Calculated properties

Within Boltzmann equation in r2SCAN, Sm2(CN2)3 (space group R-3c) is found to have a share of the lattice thermal conductivity that is tunnelling between modes at 300 K by the Boltzmann equation in r2SCAN of 17.43 %, a ratio of the best direction's lattice thermal conductivity to the worst's at 300 K by the Boltzmann equation in r2SCAN of 1.85, a lattice thermal conductivity in its worst direction at 300 K by the Boltzmann equation in r2SCAN of 1.48 W/(m K), a mean width of the phonons, as a share of their frequency, at 300 K by the Boltzmann equation in r2SCAN of 4.73 % and a mean lattice thermal conductivity in r2SCAN at 300 K of 1.9 W/(m K).
Within Boltzmann equation in r2SCAN+rVV10, Zr3Te4S2 (space group P3m1) is found to have a share of the lattice thermal conductivity that is tunnelling between modes at 300 K by the Boltzmann equation in r2SCAN of 1.00 % and a mean width of the phonons, as a share of their frequency, in r2SCAN with dispersion forces at 300 K of 1.2 %.
Within Boltzmann equation in r2SCAN+rVV10, RuTeSe (space group P2_13) is found to have a share of the lattice thermal conductivity that is tunnelling between modes at 300 K by the Boltzmann equation in r2SCAN of 1.02 %, a ratio of the best direction's lattice thermal conductivity to the worst's at 300 K by the Boltzmann equation in r2SCAN of 1.00, a lattice thermal conductivity in its worst direction at 300 K by the Boltzmann equation in r2SCAN of 16.89 W/(m K), a mean width of the phonons, as a share of their frequency, at 300 K by the Boltzmann equation in r2SCAN of 0.20 % and a mean lattice thermal conductivity in r2SCAN with dispersion forces at 300 K of 16.89 W/(m K).
Cr2F5 (space group C2/c) was studied in Boltzmann equation in r2SCAN, where its share of the lattice thermal conductivity that is tunnelling between modes at 300 K by the Boltzmann equation in r2SCAN equals 14.41 % and its mean width of the phonons, as a share of their frequency, at 300 K by the Boltzmann equation in r2SCAN equals 3.25 %.
Within Boltzmann equation in r2SCAN, TiSn2O6 (space group P4_2/mnm) is found to have a share of the lattice thermal conductivity that is tunnelling between modes at 300 K by the Boltzmann equation in r2SCAN of 2.85 %, a ratio of the best direction's lattice thermal conductivity to the worst's at 300 K by the Boltzmann equation in r2SCAN of 1.21, a lattice thermal conductivity in its worst direction at 300 K by the Boltzmann equation in r2SCAN of 17.60 W/(m K), a mean width of the phonons, as a share of their frequency, at 300 K by the Boltzmann equation in r2SCAN of 1.43 %, a mean lattice thermal conductivity at 300 K by the Boltzmann equation in r2SCAN of 18.82 W/(m K) and a mean lattice thermal conductivity in r2SCAN at 300 K in grains of 20 nm of 6.35 W/(m K).
Zn4Sn2O7(O3) (space group Imm2) was studied in Boltzmann equation in r2SCAN, where its share of the lattice thermal conductivity that is tunnelling between modes at 300 K by the Boltzmann equation in r2SCAN equals 13.86 %, its ratio of the lattice thermal conductivity in r2SCAN at 300 K in the best direction to that in the worst equals 1.35, its lattice thermal conductivity in r2SCAN at 300 K in the worst direction equals 1.99 W/(m K), its mean width of the phonons, as a share of their frequency, in r2SCAN at 300 K equals 3.4 % and its mean lattice thermal conductivity at 300 K by the Boltzmann equation in r2SCAN equals 2.32 W/(m K).
Zn2Sn2SbP3 (space group C2) was studied in Boltzmann equation in r2SCAN+rVV10, where its share of the lattice thermal conductivity that is tunnelling between modes at 300 K by the Boltzmann equation in r2SCAN equals 0.00 %, its ratio of the lattice thermal conductivity in r2SCAN with dispersion forces at 300 K in the best direction to that in the worst equals 1.15, its lattice thermal conductivity in r2SCAN with dispersion forces at 300 K in the worst direction equals 17.46 W/(m K), its mean width of the phonons, as a share of their frequency, in r2SCAN with dispersion forces at 300 K equals 0.5 % and its mean lattice thermal conductivity at 300 K by the Boltzmann equation in r2SCAN equals 18.38 W/(m K).
Within Boltzmann equation in r2SCAN, Si2BAs (space group I-42d) is found to have a share of the lattice thermal conductivity that is tunnelling between modes at 300 K by the Boltzmann equation in r2SCAN of 0.19 %, a ratio of the best direction's lattice thermal conductivity to the worst's at 300 K by the Boltzmann equation in r2SCAN of 1.02, a lattice thermal conductivity in its worst direction at 300 K by the Boltzmann equation in r2SCAN of 87.32 W/(m K), a mean width of the phonons, as a share of their frequency, at 300 K by the Boltzmann equation in r2SCAN of 0.19 % and a mean lattice thermal conductivity in r2SCAN at 300 K of 88.7 W/(m K).